First-principles data

O/Re(0001) at +1% strain / BEEF-vdW (Quantum ESPRESSO) / O adsorption energy at 1/4 ML -3.64 eV / O adsorption energy from 1/4 to 1/2 ML -3.58 eV / change in work function at 1/4 ML 0.19 eV / upright O vibration at 1/4 ML 509 cm⁻¹
Se-doped a-Ti₀.₅₀Si₀.₅₀/Si contact (sample 8, dopant on Si site 13 in the film, coordination 6 Ti + 1 Si) / a tunnelling model on r²SCAN (VASP, relaxed) / log10 of the contact resistivity in Ω cm² -9.14
AlCl insertion into H₃Si-SiH₃ / OrbMol (a learned potential, on PBE0 structures) / insertion barrier 138.21 kJ/mol / reaction energy -56.31 kJ/mol / singlet-triplet gap of the attacker 100.79 kJ/mol
sulfur hop along Sn–Te–Ge, with Sn substituted for Si¹⁺, Te for O and Ge for Si⁴⁺, in model C of the Si(111)/SiO₂ interface (across site 30, Si–O–Si bond angle of 144°) / r²SCAN (VASP, relaxed, test path: True) / energy change in the hop 0.0489 eV / migration barrier 0.795 eV
Se-on-Si defect in atomic layer 2 (site 2, next to 4 Si atoms) of the Si/amorphous Ni₀.₅₀Si₀.₅₀ junction, sample 4 / r²SCAN (VASP, relaxed) / segregation energy from the bulk -1.44 eV / shift of the electron barrier -0.551 eV / volume added by the dopant 6.43 Å³
Sb substituting for Si in atomic layer 2 of the interface between amorphous Ti₀.₅₀Si₀.₅₀ and Si (site 2, coordinated by 2 Ti and 4 Si, sample 9) / a tunnelling model on r²SCAN (VASP, relaxed, spin orbit: False) / log10 of the contact resistivity in Ω cm² -9.36
a Σ5(210) grain boundary in Cu with S in hole 1 and its roomy atom taken out and its tight atom taken out / r²SCAN (our DFT code, on a learned potential's structure) / specific resistance 1.496 fΩ m²
In-on-Si defect in atomic layer 2 (site 1, next to 4 Si atoms) of the Si/amorphous Ti₀.₃₃Si₀.₆₇ junction, sample 2 / HSE06+SOC / segregation energy from the bulk -0.632 eV / shift of the electron barrier 0.0373 eV